DFT results

PbCdSn₂Se₄ (P2/m, No. 10) was studied in DFT (LDA), where its bulk elastic modulus equals 62 GPa.
MgPbP₂O₈ (C2/m, No. 12) was studied in DFT (PBEsol), where its bulk elastic modulus equals 75 GPa.
Within SevenNet-l3i5 (machine-learned potential), BaSr2Zn3O6 (C2) is found to have a bulk elastic modulus of 87 GPa.
TaTi₃C₂N₂ (I4/mmm, No. 139) was studied in PET-OMAD-S (machine-learned potential), where its bulk elastic modulus equals 255 GPa.
Within DFT (PBEsol), SrAg₂SiS₄ (I222, No. 23) is found to have a bulk elastic modulus of 55 GPa.
Zr3NiAuCuAl3 (P-6) was studied in EAM (force field), where its bulk elastic modulus equals 109 GPa.
RuNiGe₂ (P4/mmm, No. 123) was studied in DFT (PBEsol), where its bulk elastic modulus equals 194 GPa.
GaSc₂In₂N₅ (C2/m, No. 12) was studied in DFT (PBEsol), where its bulk elastic modulus equals 197 GPa.
Within DFT (PBEsol), Mo₈CuAg (P1̄, No. 2) is found to have a bulk elastic modulus of 241 GPa.
Ta₂NbV₃C₃ (P3m1, No. 156) was studied in PET-OMat-S (machine-learned potential), where its bulk elastic modulus equals 215 GPa.
Sb₄Se₃ (Pnma, No. 62) was studied in rVV10, where its bulk elastic modulus equals 15 GPa.
Within DFT (PBEsol), Ga₂Al₂N₃P (Cmm2, No. 35) is found to have a bulk elastic modulus of 151 GPa.
Al₅AsSb₄ (Imm2, No. 44) was studied in PET-MAD-S 1.6 (machine-learned potential), where its bulk elastic modulus equals 53 GPa.
Within PET-MAD-S 1.6+D3(BJ) (machine-learned potential), Cd4SSe2Te (I-42m) is found to have a bulk elastic modulus of 50 GPa.
Within DFT (r2SCAN), AuInSSe (I2₁2₁2₁, No. 24) (remark: doubtful: this method may have relaxed the cell to another structure than the given one) is found to have a bulk elastic modulus of 41 GPa.
Within hybrid DFT (HSE06), Ti₂NbSi₂ (P4/mbm, No. 127) is found to have a bulk elastic modulus of 175 GPa.